Simulation summary

Co/Si-terminated CoSi$_2$(110) with adsorbed SiH$_3$N(CH$_3$)$_2$
functional: rev-vdW-DF2
remark: an adsorbed state has a lower form, perhaps behind a barrier
closest N(ads)–Co(surf) contact: 2.22 Å
C–N bond length in the adsorbate: 1.49 Å
N–Si bond length in the adsorbate: 1.80 Å
maximum Si–H bond distance in the adsorbate: 1.50 Å